Computed values

Q: What does r²SCAN give for SrGe₂As₂ (space group P4₂mc, no. 105)?
A: The mass per unit volume is 5.01 g/cm3, the decomposition energy (negative if stable) is 32 meV/atom and the atomisation energy per atom is 3.62 eV per atom.

Task: estimate the r²SCAN+rVV10 with HSE06 band edges result for orthorhombic ScAlO₃(100)/tetragonal AlInP₂(100) [zincblende (110)].
Answer: valence-band offset (film minus the substrate) -2.68 eV and conduction-band offset (film minus the substrate) 1.67 eV

Task: estimate the r²SCAN+rVV10 result for cubic MgS(100) with a rhombohedral B₆As(101̄1) overlayer.
Answer: work of separation 0.928 J m⁻², smallest cross-interface atomic separation 1.91 Å and interface dipole potential 2.36 eV

Task: estimate the r²SCAN+rVV10 result for TiO₂(101) [I4₁/amd] with an orthorhombic Mo₂C(010) overlayer.
Answer: smallest cross-interface atomic separation 1.99 Å and interface dipole potential -0.939 eV

Q: What does r²SCAN+rVV10 with HSE06 band edges give for cubic SrS(100)/tetragonal KN₃(001)?
A: The valence-band offset (film minus the substrate) is 1.98 eV and the conduction-band offset (film minus the substrate) is -0.128 eV.

Q: What does r²SCAN+rVV10 with HSE06 band edges give for I4/mcm Ta2Ni(101) on P2/c ZnWO4(110) (remark: this method failed a lab check: a barrier's change between two metals on one substrate)?
A: The ΦBn is 0.685 eV and the ΦBp is 3.66 eV.

Q: What does HSE give for Zn₄In₂O₇ (space group P6₃/mmc, no. 194)?
A: The theoretical smallest direct band-gap energy Eg,dir is 2.27 eV.

Q: What does r²SCAN+rVV10 with HSE06 band edges give for tetragonal BaSrTi₂O₆(100) [perovskite (110)]/cubic SiGe(110)?
A: The valence-band offset (film minus the substrate) is -3.15 eV and the conduction-band offset (film minus the substrate) is -0.853 eV.

Task: estimate the r²SCAN+rVV10 result for hexagonal GaN(112̄0) with a fluorite-type PrH₂(110) overlayer (remark: this method failed a lab check: work of separation).
Answer: work of separation 1.68 J m⁻²

Task: estimate the r²SCAN+rVV10 result for trigonal BaMg₂Sb₂(0001) with a hexagonal GaS(0001) overlayer.
Answer: work of separation 0.259 J m⁻², smallest cross-interface atomic separation 3.04 Å and interface dipole potential -0.167 eV

Q: What does r²SCAN+rVV10 with HSE06 band edges give for rock-salt NaH(100)/InSe(0001) [P6₃/mmc]?
A: The valence-band offset (film minus the substrate) is 0.494 eV and the conduction-band offset (film minus the substrate) is 4.27 eV.

Task: estimate the r²SCAN+rVV10 result for tetragonal Cu₂ZnGeSe₄(001) with a rhombohedral LaAlO₃(011̄2) overlayer.
Answer: smallest cross-interface atomic separation 1.88 Å

Q: What does r²SCAN give for TaW₃C₄ (space group P6̄m2, no. 187)?
A: The rigidity modulus is 248 GPa and the Young's modulus is 611 GPa.

Q: What does r²SCAN+rVV10 with HSE06 band edges give for a bilayer with TeO₂ on top of In2Se3-oct?
A: The conduction-band offset (top layer minus the bottom layer) is 2.45 eV.

Q: What does r²SCAN give for AlRh on amorphous HfO2 (remark: a learned potential made the glass)?
A: The Φm,vac (separated metal slab) is 4.27 eV and the unrelaxed work of separation is 1.95 J m⁻².

Task: estimate the r²SCAN+rVV10 result for TeO₃ (space group P4₂/mnm, no. 136).
Answer: enthalpy of formation -0.97 eV per atom
Measurements on TeO3 (R-3c) find a formation enthalpy of -348 kJ/mol, or -0.902 eV/atom (298 K).